Simulation summary

NbRuO$_{4}$ [No. 65], +1.6% uniaxial deformation along [100] by DFT (PBE) → longest O bond length in the first coordination shell 2.043 angstrom, average strain perpendicular to the loading direction -0.329 %
ordered SnSe$_{0.5}$Te$_{1.5}$, isolated sheet by PW91 (remark: doubtful) → ionization energy 5.2 eV